B on Se's site in cristobalite-like GeSe2 in I-42d was studied in DD-RSH-CAM (remark: this charge state isn't settled), where its distance from the B atom to its nearest neighbour, Se (charge -1) equals 1.91 Å, its displacement of the B atom from the lattice site (charge -1) equals 1.31 Å, its distance from the B atom to its nearest neighbour, Se (charge -3) equals 1.84 Å and its displacement of the B atom from the lattice site (charge -3) equals 0.49 Å.

Within hybrid DFT (HSE06), substitutional boron on the selenium site in wurtzite CdSe in P6₃mc is found to have a distance from the B atom to its nearest neighbour, Se (charge +3) of 1.98 Å, a displacement of the B atom from the lattice site (charge +3) of 2.85 Å, a distance from the B atom to its nearest neighbour, Cd (charge 0) of 2.41 Å, a displacement of the B atom from the lattice site (charge 0) of 0.02 Å, a distance from the B atom to its nearest neighbour, Cd (charge -1) of 2.27 Å and a displacement of the B atom from the lattice site (charge -1) of 0.04 Å.

An interstitial boron atom in rhombohedral InSe was studied in hybrid DFT (HSE06) (remark: this charge state isn't settled), where its distance from the B atom to its nearest neighbour, Se (charge +3) equals 1.98 Å, its distance from the B atom to its nearest neighbour, Se (charge +1) equals 1.96 Å, its distance from the B atom to its nearest neighbour, Se (charge 0) equals 1.82 Å and its distance from the B atom to its nearest neighbour, Se (charge -1) equals 1.87 Å.